Computed values

r2SCAN meta-GGA predicts that orthorhombic Pd₂AuCdTl₂ in Cmmm (nonmagnetic calculation) has an E_form of -0.2 eV/atom.

r²SCAN+rVV10 gives orthorhombic CsH₂PO₄ (CDP) in Fdd2 a theoretical minimum direct energy gap of 5.92 eV.